Calculated properties

* Rh(H) Σ11 (113)/[1-10] symmetric tilt grain boundary, fcc Rh host with H at the boundary, 1 solute atom per 0.84 nm²: r²SCAN (remark: not checked against measurements) E_seg^FS of an interstitial solute from bulk Rh, solute kept at its as-cleaved position (negative = bound) -0.91 eV